Relaxed structures from a DFT study of interstitial Si at the C core of the Lomer edge dislocation in SiC (F-43m)

They can include metastable forms and reference structures, such as a clean host or a free molecule. Learned potentials proposed many of the starting structures, and made any amorphous part.

The defect in the dipole's cell (C280Si281), relaxed in r2SCAN:
561
Lattice="15.3561 -15.482 -1.5404 15.3562 15.482 1.5401 0 0 12.3218" pbc="T T T"
Si 15.45 -13.749 0
C 17.061 -12.688 0
C 14.127 -12.487 0
Si 15.776 -9.374 0
Si 18.846 -9.431 -0.001
Si 12.744 -9.325 0
Si 9.731 -9.222 0
C 20.434 -8.352 -0.001
C 14.282 -8.271 0
C 17.329 -8.294 -0.001
C 8.19 -8.209 0
C 11.272 -8.22 0
Si 6.656 -5.172 0
Si 9.727 -5.173 0
Si 12.729 -5.082 0
Si 15.717 -4.996 -0.001
Si 18.796 -4.957 -0.002
Si 21.931 -4.906 0.005
Si 25.056 -4.875 0.015
C 8.191 -4.184 0
C 5.188 -4.064 0
C 11.194 -4.067 0
C 14.15 -3.912 0
C 17.188 -3.866 0
C 20.292 -3.804 0
C 26.751 -3.791 0.002
C 23.461 -3.746 0.014
Si 7.059 -1.045 -0.001
Si 9.348 -1.047 0
Si 4.234 -0.672 -0.001
Si 12.189 -0.677 0
Si 1.243 -0.561 -0.005
Si 15.225 -0.58 0
Si 18.307 -0.512 0
Si 21.455 -0.368 0.001
Si 24.671 -0.864 0.099
C 27.695 0.864 0.122
C 15.236 -14.845 1.55
Si 17.176 -11.6 1.549
C 18.793 -10.546 1.543
C 12.692 -10.381 1.544
Si 8.19 -7.197 1.541
Si 11.271 -7.199 1.541
Si 14.284 -7.203 1.542
Si 17.324 -7.189 1.543
Si 20.423 -7.208 1.541
Si 23.527 -7.204 1.541
C 6.646 -6.186 1.541
C 9.734 -6.188 1.541
C 12.773 -6.129 1.541
C 15.778 -6.089 1.541
C 18.853 -6.079 1.542
C 21.956 -6.06 1.541
Si 8.196 -3.182 1.54
Si 5.271 -3.024 1.541
Si 11.122 -3.025 1.54
Si 14.018 -2.826 1.54
Si 17.041 -2.762 1.541
Si 20.124 -2.678 1.54
Si 26.899 -2.74 1.54
Si 23.232 -2.386 1.54
C 6.786 -2.052 1.54
C 9.608 -2.055 1.54
C 3.965 -1.752 1.541
C 12.432 -1.759 1.54
C 15.426 -1.668 1.54
C 18.471 -1.609 1.54
C 21.517 -1.468 1.54
C 28.636 -1.485 1.54
C 25.804 -1.274 1.54
Si 27.155 -0.169 1.54
Si 6.284 1.445 1.54
Si 10.139 1.439 1.54
Si 3.13 1.622 1.54
Si 13.315 1.604 1.54
Si 16.395 1.669 1.54
Si 19.41 1.765 1.54
Si 24.847 1.978 1.54
Si 22.229 2.093 1.54
Si 27.937 2.065 1.54
C 8.199 2.414 1.54
C 4.83 2.668 1.54
C 11.589 2.662 1.54
C 14.747 2.766 1.54
C 17.794 2.838 1.54
C 26.416 3.031 1.54
C 20.681 3.054 1.54
C 23.583 3.272 1.54
Si 6.629 5.955 1.54
Si 9.752 5.957 1.54
Si 12.898 6.05 1.54
Si 15.979 6.091 1.54
Si 18.991 6.16 1.54
Si 22.008 6.254 1.54
C 8.187 7.117 1.539
C 11.297 7.142 1.541
C 14.416 7.188 1.54
C 17.453 7.221 1.54
C 20.467 7.262 1.54
Si 19.008 10.404 1.54
Si 12.915 10.536 1.539
Si 16.008 10.506 1.544
C 17.583 11.58 1.541
Si 14.156 -11.489 1.572
C 15.723 -10.446 1.558
C 14.525 11.654 1.55
Si 24.671 -0.864 2.981
C 27.695 0.865 2.959
Si 15.387 -13.774 3.101
C 17.019 -12.7 3.086
C 13.97 -12.624 3.083
Si 15.772 -9.374 3.096
Si 18.841 -9.432 3.086
Si 12.739 -9.325 3.086
Si 9.729 -9.225 3.082
C 20.431 -8.353 3.084
C 14.278 -8.27 3.085
C 17.325 -8.293 3.089
C 8.19 -8.21 3.081
C 11.268 -8.22 3.082
Si 6.656 -5.172 3.082
Si 9.726 -5.173 3.082
Si 12.728 -5.082 3.082
Si 15.716 -4.995 3.083
Si 18.796 -4.956 3.084
Si 21.93 -4.906 3.076
Si 25.055 -4.875 3.065
C 8.191 -4.184 3.081
C 5.189 -4.064 3.081
C 11.193 -4.067 3.081
C 14.15 -3.912 3.081
C 17.187 -3.865 3.081
C 20.292 -3.804 3.081
C 26.751 -3.791 3.079
C 23.461 -3.746 3.066
Si 7.059 -1.045 3.081
Si 9.347 -1.046 3.081
Si 4.234 -0.671 3.082
Si 12.189 -0.677 3.081
Si 1.243 -0.561 3.086
Si 15.225 -0.58 3.081
Si 18.307 -0.512 3.08
Si 21.455 -0.368 3.079
C 5.939 0.385 3.08
C 10.474 0.379 3.081
C 2.877 0.536 3.08
C 13.56 0.52 3.081
C 16.632 0.583 3.081
C 19.705 0.684 3.085
C 24.282 0.967 3.072
C 22.635 1.079 3.072
Si 8.198 3.588 3.082
Si 4.939 3.775 3.083
Si 11.464 3.769 3.081
Si 14.598 3.858 3.081
Si 17.645 3.922 3.082
Si 20.6 4.095 3.083
Si 26.482 4.091 3.081
Si 23.556 4.252 3.076
C 6.612 4.794 3.082
C 9.781 4.793 3.081
C 12.965 4.932 3.081
C 16.058 5 3.081
C 19.047 5.108 3.082
C 22.024 5.244 3.078
C 25.077 5.255 3.081
Si 11.286 8.291 3.081
Si 14.406 8.297 3.081
Si 17.446 8.288 3.081
Si 20.465 8.283 3.08
C 9.728 9.445 3.081
C 12.866 9.418 3.081
C 15.946 9.41 3.081
C 18.961 9.359 3.081
Si 17.732 12.662 3.081
Si 14.704 12.761 3.081
C 16.331 13.839 3.081
Si 28.996 -0.419 3.162
C 15.098 -14.888 4.619
Si 14.095 -11.554 4.628
Si 17.149 -11.614 4.628
C 18.775 -10.553 4.624
C 15.682 -10.48 4.626
C 12.675 -10.393 4.618
Si 8.19 -7.199 4.622
Si 11.269 -7.2 4.623
Si 14.281 -7.202 4.624
Si 17.324 -7.188 4.626
Si 20.425 -7.206 4.626
Si 23.531 -7.199 4.622
C 6.646 -6.187 4.622
C 9.733 -6.188 4.622
C 12.771 -6.128 4.623
C 15.778 -6.088 4.624
C 18.854 -6.077 4.626
C 21.96 -6.051 4.627
Si 8.194 -3.181 4.622
Si 5.264 -3.022 4.622
Si 11.125 -3.023 4.622
Si 14.03 -2.825 4.621
Si 17.074 -2.761 4.62
Si 20.218 -2.676 4.618
Si 23.46 -2.601 4.61
Si 26.794 -2.647 4.603
C 6.781 -2.052 4.621
C 9.607 -2.054 4.622
C 3.952 -1.754 4.62
C 12.439 -1.759 4.621
C 15.447 -1.669 4.62
C 18.529 -1.611 4.619
C 25.212 -1.579 4.643
C 28.563 -1.564 4.604
C 21.719 -1.493 4.621
Si 6.267 1.443 4.623
Si 10.139 1.438 4.622
Si 3.096 1.616 4.625
Si 13.317 1.603 4.622
Si 16.399 1.667 4.622
Si 19.412 1.761 4.623
Si 27.707 1.789 4.6
Si 24.828 2 4.596
Si 22.233 2.076 4.621
C 8.195 2.415 4.622
C 4.811 2.665 4.622
C 11.589 2.662 4.621
C 14.749 2.765 4.622
C 17.796 2.836 4.623
C 20.685 3.046 4.625
C 26.383 3.006 4.597
C 23.559 3.277 4.61
Si 6.627 5.955 4.623
Si 9.751 5.957 4.622
Si 12.898 6.05 4.621
Si 15.979 6.091 4.622
Si 18.991 6.16 4.622
Si 22.008 6.253 4.619
C 8.185 7.117 4.623
C 11.297 7.142 4.621
C 14.416 7.188 4.621
C 17.453 7.221 4.622
C 20.467 7.261 4.62
Si 19.008 10.404 4.622
Si 12.915 10.537 4.622
Si 16.008 10.506 4.617
C 17.584 11.58 4.62
C 14.525 11.654 4.611
Si 25.495 -0.412 6.134
C 27.342 0.676 6.128
Si 15.337 -13.806 6.161
C 13.929 -12.65 6.161
C 16.99 -12.715 6.161
Si 15.756 -9.39 6.162
Si 18.836 -9.436 6.162
Si 12.732 -9.336 6.161
Si 9.73 -9.235 6.161
C 20.428 -8.356 6.162
C 14.271 -8.276 6.162
C 17.316 -8.302 6.162
C 8.192 -8.216 6.161
C 11.266 -8.225 6.161
Si 6.655 -5.171 6.162
Si 9.726 -5.171 6.161
Si 12.73 -5.079 6.161
Si 15.722 -4.991 6.161
Si 18.808 -4.95 6.162
Si 21.94 -4.9 6.166
Si 25.101 -4.873 6.158
C 8.19 -4.183 6.162
C 5.186 -4.064 6.162
C 11.194 -4.066 6.162
C 14.155 -3.91 6.161
C 17.2 -3.862 6.161
C 20.318 -3.798 6.162
C 26.749 -3.775 6.152
C 23.498 -3.727 6.17
Si 7.048 -1.042 6.162
Si 9.343 -1.043 6.161
Si 4.199 -0.672 6.162
Si 12.194 -0.677 6.161
Si 1.153 -0.569 6.163
Si 15.238 -0.582 6.161
Si 18.337 -0.517 6.16
Si 28.751 -0.497 6.166
Si 21.526 -0.382 6.158
C 5.917 0.382 6.161
C 10.476 0.379 6.161
C 2.825 0.525 6.16
C 13.567 0.519 6.161
C 16.649 0.58 6.161
C 19.741 0.672 6.161
C 22.71 1.048 6.156
C 24.349 1.036 6.16
Si 8.194 3.587 6.162
Si 4.926 3.771 6.163
Si 11.464 3.769 6.162
Si 14.599 3.858 6.162
Si 17.647 3.921 6.163
Si 20.601 4.091 6.163
Si 26.476 4.067 6.153
Si 23.549 4.25 6.153
C 6.605 4.791 6.163
C 9.78 4.793 6.162
C 12.966 4.932 6.162
C 16.059 5 6.162
C 19.048 5.107 6.163
C 22.021 5.245 6.158
C 25.076 5.242 6.156
Si 11.288 8.295 6.159
Si 14.406 8.299 6.161
Si 17.445 8.29 6.16
Si 20.465 8.283 6.162
C 12.868 9.42 6.161
C 15.945 9.413 6.158
C 18.961 9.358 6.162
C 9.733 9.458 6.157
Si 14.655 12.742 6.161
Si 17.714 12.663 6.163
C 16.3 13.828 6.157
C 15.098 -14.888 7.703
Si 14.095 -11.554 7.694
Si 17.149 -11.614 7.695
C 18.775 -10.554 7.699
C 15.681 -10.481 7.696
C 12.675 -10.393 7.704
Si 8.19 -7.199 7.7
Si 11.27 -7.199 7.7
Si 14.283 -7.201 7.699
Si 17.327 -7.187 7.697
Si 20.428 -7.208 7.7
Si 23.537 -7.201 7.701
C 6.646 -6.187 7.701
C 9.734 -6.188 7.701
C 12.772 -6.128 7.7
C 15.781 -6.087 7.7
C 18.86 -6.075 7.699
C 21.968 -6.054 7.701
Si 8.192 -3.18 7.701
Si 5.259 -3.02 7.701
Si 11.125 -3.022 7.701
Si 14.034 -2.824 7.701
Si 17.084 -2.761 7.701
Si 20.238 -2.675 7.701
Si 26.826 -2.66 7.701
Si 23.508 -2.565 7.701
C 6.778 -2.051 7.701
C 9.606 -2.052 7.702
C 3.944 -1.755 7.701
C 12.441 -1.76 7.701
C 15.453 -1.67 7.701
C 18.543 -1.613 7.701
C 28.539 -1.597 7.701
C 21.751 -1.491 7.701
C 25.306 -1.497 7.701
Si 6.254 1.441 7.701
Si 10.14 1.438 7.701
Si 3.071 1.608 7.701
Si 13.32 1.602 7.701
Si 16.406 1.665 7.701
Si 19.424 1.754 7.701
Si 27.654 1.751 7.701
Si 24.83 2.049 7.701
Si 22.246 2.065 7.701
C 8.193 2.415 7.702
C 4.798 2.661 7.701
C 11.591 2.661 7.702
C 14.753 2.764 7.701
C 17.804 2.833 7.701
C 20.695 3.038 7.701
C 26.382 3.025 7.701
C 23.546 3.293 7.701
Si 6.625 5.954 7.702
Si 9.752 5.957 7.701
Si 12.899 6.052 7.701
Si 15.978 6.092 7.702
Si 18.99 6.161 7.701
Si 22.009 6.251 7.701
C 8.187 7.118 7.701
C 11.298 7.144 7.7
C 14.415 7.19 7.702
C 17.452 7.223 7.701
C 20.468 7.26 7.701
Si 19.005 10.406 7.702
Si 16.005 10.504 7.7
Si 12.908 10.55 7.699
C 14.523 11.64 7.698
C 17.579 11.579 7.702
Si 15.386 -13.774 9.221
C 17.019 -12.7 9.236
C 13.97 -12.624 9.24
Si 15.772 -9.375 9.226
Si 18.842 -9.433 9.236
Si 12.739 -9.325 9.236
Si 9.729 -9.225 9.24
C 20.432 -8.355 9.238
C 14.279 -8.27 9.237
C 17.327 -8.294 9.233
C 8.19 -8.21 9.241
C 11.269 -8.22 9.24
Si 6.655 -5.171 9.241
Si 9.727 -5.172 9.241
Si 12.731 -5.08 9.24
Si 15.723 -4.993 9.24
Si 18.808 -4.952 9.24
Si 21.94 -4.901 9.236
Si 25.101 -4.873 9.245
C 8.191 -4.184 9.241
C 5.186 -4.064 9.241
C 11.195 -4.066 9.241
C 14.156 -3.911 9.241
C 17.201 -3.863 9.241
C 20.318 -3.8 9.24
C 23.498 -3.728 9.232
Si 7.048 -1.042 9.241
Si 9.343 -1.043 9.242
Si 4.199 -0.673 9.241
Si 12.194 -0.678 9.242
Si 1.153 -0.569 9.24
Si 15.238 -0.582 9.242
Si 18.337 -0.517 9.242
Si 28.751 -0.497 9.237
Si 21.525 -0.382 9.244
C 5.917 0.382 9.242
C 10.476 0.378 9.242
C 2.825 0.525 9.243
C 13.567 0.519 9.242
C 16.649 0.579 9.242
C 19.741 0.672 9.242
C 22.71 1.048 9.247
C 24.349 1.035 9.242
Si 8.195 3.587 9.241
Si 4.926 3.771 9.239
Si 11.465 3.769 9.241
Si 14.599 3.858 9.241
Si 17.647 3.921 9.24
Si 20.601 4.091 9.239
Si 26.476 4.067 9.25
Si 23.549 4.25 9.249
C 6.606 4.791 9.241
C 9.78 4.793 9.241
C 12.966 4.933 9.241
C 16.059 5 9.241
C 19.048 5.107 9.24
C 22.02 5.245 9.245
C 25.076 5.241 9.246
Si 11.292 8.294 9.241
Si 14.404 8.302 9.241
Si 17.444 8.29 9.241
Si 20.465 8.283 9.241
C 12.865 9.425 9.241
C 15.945 9.412 9.241
C 18.961 9.358 9.241
C 9.739 9.455 9.241
Si 14.645 12.74 9.242
Si 17.704 12.665 9.241
C 16.284 13.823 9.241
C 26.749 -3.775 9.25
Si 25.495 -0.412 9.269
C 27.342 0.676 9.274
Si 14.156 -11.489 10.749
C 15.236 -14.845 10.772
Si 17.176 -11.6 10.773
C 18.792 -10.547 10.779
C 12.692 -10.381 10.778
C 15.723 -10.446 10.764
Si 8.19 -7.197 10.781
Si 11.271 -7.199 10.78
Si 14.285 -7.202 10.779
Si 17.326 -7.189 10.777
Si 20.426 -7.207 10.777
Si 23.531 -7.199 10.781
C 6.645 -6.186 10.781
C 9.734 -6.188 10.781
C 12.774 -6.129 10.78
C 15.78 -6.088 10.78
C 18.855 -6.079 10.778
C 21.961 -6.052 10.776
Si 8.194 -3.181 10.781
Si 5.264 -3.022 10.781
Si 11.125 -3.024 10.781
Si 14.031 -2.826 10.782
Si 17.075 -2.762 10.783
Si 20.218 -2.677 10.784
Si 23.46 -2.601 10.792
Si 26.794 -2.647 10.8
C 6.781 -2.052 10.781
C 9.608 -2.054 10.78
C 3.952 -1.754 10.783
C 12.439 -1.76 10.782
C 15.447 -1.67 10.782
C 18.529 -1.612 10.784
C 25.211 -1.579 10.759
C 28.563 -1.564 10.798
C 21.719 -1.493 10.781
Si 6.268 1.443 10.78
Si 10.139 1.438 10.781
Si 3.096 1.615 10.777
Si 13.317 1.603 10.781
Si 16.399 1.667 10.781
Si 19.412 1.761 10.779
Si 27.707 1.789 10.802
Si 24.828 1.999 10.806
Si 22.233 2.076 10.781
C 8.196 2.415 10.781
C 4.811 2.665 10.78
C 11.589 2.662 10.781
C 14.749 2.765 10.781
C 17.796 2.836 10.779
C 20.685 3.046 10.777
C 26.382 3.006 10.805
C 23.559 3.277 10.792
Si 6.629 5.955 10.78
Si 9.754 5.957 10.781
Si 12.899 6.051 10.782
Si 15.978 6.092 10.781
Si 18.99 6.16 10.781
Si 22.008 6.253 10.784
C 8.189 7.118 10.781
C 11.298 7.144 10.783
C 14.415 7.189 10.781
C 17.452 7.223 10.782
C 20.467 7.261 10.782
Si 19.005 10.406 10.781
Si 12.908 10.55 10.784
Si 16.005 10.504 10.783
C 14.523 11.64 10.785
C 17.579 11.579 10.782
Si 28.996 -0.419 12.24
C 5.939 0.384 12.322
C 10.474 0.379 12.322
C 2.877 0.535 12.323
C 13.56 0.52 12.322
C 16.632 0.583 12.321
C 19.705 0.684 12.317
C 24.282 0.967 12.33
C 22.634 1.079 12.331
Si 8.199 3.588 12.321
Si 4.94 3.775 12.32
Si 11.465 3.769 12.322
Si 14.598 3.858 12.321
Si 17.645 3.922 12.321
Si 20.599 4.095 12.319
Si 26.482 4.091 12.321
Si 23.556 4.252 12.326
C 6.613 4.793 12.32
C 9.782 4.793 12.322
C 12.966 4.932 12.322
C 16.058 5.001 12.321
C 19.047 5.109 12.32
C 22.024 5.244 12.324
C 25.077 5.254 12.322
Si 11.289 8.295 12.324
Si 14.406 8.299 12.322
Si 17.445 8.289 12.323
Si 20.464 8.284 12.322
C 12.868 9.42 12.322
C 15.945 9.413 12.325
C 18.96 9.359 12.322
C 9.734 9.458 12.326
Si 14.655 12.742 12.322
Si 17.714 12.663 12.32
C 16.3 13.828 12.326
